Compound & Symmetry & System & Method & Remark & Substitution energy [eV] \\
\hline
YSc$_{2}$CBi & P2/m & bismuth-site germanium, 1 of 6 replaced & vdW-DF3-opt1 & doubtful: it includes the strain energy of another functional's geometry & -0.23 \\